Within SCAN, MgS3 [P-421m] (remark: doubtful: it includes the strain energy of another functional's geometry) is found to have an E_form of -0.6 eV per atom.

Within PBE+U, the magnesium cobalt vanadium oxide MgCoVO4 [No. 62] is found to have an E_form of -2.2 eV per atom.

Within PBEsol, the tin silicide Sn13Si3 [No. 156] is found to have an E_form of 0.1 eV per atom.

Within PBE+D3(BJ), HfSnS4 [P-3m1] is found to have an E_form of -1.1 eV per atom.

In6P3As2Sb [No. 156] was studied in PET-OMAD-S (machine-learned potential), where its E_form equals -0.2 eV per atom.

Within r2SCAN, cubic ZrO2 [Fm-3m] is found to have an E_form of -3.7 eV per atom. Experiment gives ZrO2 (phase not stated) a formation enthalpy of -1100.6 kJ/mol (298 K).

2H-GaS was studied in PBE+D3(BJ), where its E_form equals -0.7 eV per atom. Experiment gives it a formation enthalpy of -194.1 kJ/mol, or -1.006 eV/atom (298 K).

Ga4PAs3 [R3m] was studied in r2SCAN, where its E_form equals -0.5 eV per atom.

Within PET-OMat-S (machine-learned potential), intermetallic Sc2FeAl3 [No. 166] is found to have an E_form of -0.5 eV per atom.

Within PBE, the lanthanum niobium oxide LaNbO4 [No. 115] is found to have an E_form of -2.8 eV per atom.

Within SCAN, Pb3HfTi2O9 [Pmm2] (remark: doubtful: it includes the strain energy of another functional's geometry) is found to have an E_form of -2.7 eV per atom.

Sn2Ge3C3 [No. 156] was studied in rVV10 (remark: doubtful: it includes the strain energy of another functional's geometry), where its E_form equals 0.7 eV per atom.

Within SevenNet-l3i5 (machine-learned potential), SrHfO2F2 [No. 160] is found to have an E_form of -3.6 eV per atom.

Within PBE, Y5Ni2Sb [I4/mcm] is found to have an E_form of -0.5 eV per atom.

the indium lanthanum niobium oxide InLaNb2O7 [No. 119] was studied in r2SCAN, where its E_form equals -2.8 eV per atom.

the cadmium indium sulfide CdIn2S4 [No. 39] was studied in TPSS (remark: doubtful: it includes the strain energy of another functional's geometry), where its E_form equals -0.6 eV per atom.